{"compound": "Hf2OF6", "space_group": "I4/mmm", "method": "GGA-PBE", "average volume per atom [A^3/atom]": 15.6}
{"compound": "Cs2Np2O7", "space_group": "I4/mmm", "method": "r²SCAN", "computed energy band gap [eV]": 1.73}
{"compound": "BIBO (BiB3O6)", "space_group": "C2, no. 5", "method": "r2SCAN+rVV10", "mass density [g/cm³]": 5.18, "formation energy ΔEcp relative to the most competing phases [meV/atom]": 37, "cohesive energy of the solid [eV atom⁻¹]": 6.19, "observed": "density 4.9 g/cm³"}
{"compound": "Fe4Si3Ti", "space_group": "P4/mmm, no. 123", "method": "r²SCAN", "computed energy band gap [eV]": 0.17}
{"compound": "Bi2S2Se2Sr", "space_group": "R-3m, no. 166", "method": "HSE06+D3", "enthalpy of formation [eV atom⁻¹]": -0.99}
{"compound": "Al7La3SiSr", "space_group": "R3m, no. 160", "method": "r²SCAN", "enthalpy of formation [eV atom⁻¹]": -0.46}
{"compound": "Mg2O6SnV", "space_group": "P1, no. 1", "method": "r2SCAN+U", "remark": "the magnetic order is undecided", "magnetic moment [μB/atom]": 0.10}
{"compound": "Li4MgNiSn2", "space_group": "Pmm2", "method": "r²SCAN", "magnetic moment [μB/atom]": 0.00}
{"compound": "Lu2Hf2BS3", "space_group": "P-3m1", "method": "GGA-PBE", "enthalpy of formation [eV atom⁻¹]": -1.48}
{"compound": "silver tetrathiotungstate (Ag2WS4)", "space_group": "I-42m, no. 121", "method": "r²SCAN", "average volume per atom [A^3/atom]": 25.5}
{"compound": "GeS4Zn2", "space_group": "I-42m, no. 121", "method": "r²SCAN", "mass density [g/cm³]": 3.71, "formation energy ΔEcp relative to the most competing phases [meV/atom]": 7, "cohesive energy of the solid [eV atom⁻¹]": 3.39}
{"compound": "AgReS4", "space_group": "I222", "method": "r2SCAN+rVV10", "magnetic moment [μB/atom]": 0.00}
{"compound": "FeO8Sb2V", "space_group": "Pmm2, no. 25", "method": "r2SCAN+U", "magnetic moment [μB/atom]": 0.00}
{"compound": "AuCs4InSn3", "space_group": "Cc, no. 9", "method": "GGA-PBE", "average volume per atom [A^3/atom]": 45.1}
{"compound": "TiMnPdAl", "space_group": "F-43m", "method": "r²SCAN", "mass density [g/cm³]": 6.64, "cohesive energy of the solid [eV atom⁻¹]": 4.36, "D(EF) [per eV per atom]": 1.051}
{"compound": "Ti2Ni3Sn2", "space_group": "R3m", "method": "GGA-PBE", "enthalpy of formation [eV atom⁻¹]": -0.44}
{"compound": "lithium cyanide (LiCN)", "space_group": "Pnma, no. 62", "method": "GGA-PBE", "shear modulus of elasticity [GPa]": 4.5, "elastic modulus (E) [GPa]": 12}
{"compound": "C54 TiSi2", "space_group": "Fddd", "method": "r²SCAN", "mass density [g/cm³]": 4.12, "formation energy ΔEcp relative to the most competing phases [meV/atom]": 23, "cohesive energy of the solid [eV atom⁻¹]": 5.20, "D(EF) [per eV per atom]": 0.35, "observed": "density 4.07 g/cm³"}
{"compound": "ThNiAl2", "space_group": "Cmcm", "method": "r²SCAN", "average volume per atom [A^3/atom]": 19.0}
{"compound": "CaLaAg", "space_group": "Pnma", "method": "r²SCAN", "enthalpy of formation [eV atom⁻¹]": -0.15}
{"compound": "O4UZr", "space_group": "P-1, no. 2", "method": "r²SCAN", "computed energy band gap [eV]": 0.68}
{"compound": "CsSiI3", "space_group": "R3m", "method": "r²SCAN", "magnetic moment [μB/atom]": 0.00}
{"compound": "CsI4KTe", "space_group": "P-1, no. 2", "method": "r²SCAN", "enthalpy of formation [eV atom⁻¹]": -1.05}
{"compound": "LaLu3O6", "space_group": "P21/m, no. 11", "method": "HSE", "computed direct band gap [eV]": 4.07}